DFT results

ωB97M-V//ωB97X-D3(BJ) run on gaseous GaMe2(SiMe3), name: dimethyl(trimethylsilyl)gallium finished: Ga 4p contribution to the orbital occupied by the extra electron at the optimized anion geometry = 63 %, Ga 4s contribution to the orbital occupied by the extra electron at the optimized anion geometry = 10 %, H 1s contribution to the orbital occupied by the extra electron at the optimized anion geometry = 6 %, C 2p contribution to the orbital occupied by the extra electron at the optimized anion geometry = 5 %, share of the attached electron's orbital in the relaxed anion not accounted for by the isolated atoms' occupied shells = 8 %, RMS radius of the excess-electron orbital in the relaxed anion = 2.3 Å
ωB97M-V//ωB97X-D3(BJ) run on gaseous GaMe3, name: trimethylgallium (TMGa) (remark: the ion is at best metastable) finished: Ga 4p contribution to the orbital occupied by the extra electron at the optimized anion geometry = 52 %, Ga 4s contribution to the orbital occupied by the extra electron at the optimized anion geometry = 14 %, H 1s contribution to the orbital occupied by the extra electron at the optimized anion geometry = 9 %, C 2p contribution to the orbital occupied by the extra electron at the optimized anion geometry = 6 %, C 2s contribution to the orbital occupied by the extra electron at the optimized anion geometry = 4 %, share of the attached electron's orbital in the relaxed anion not accounted for by the isolated atoms' occupied shells = 15 %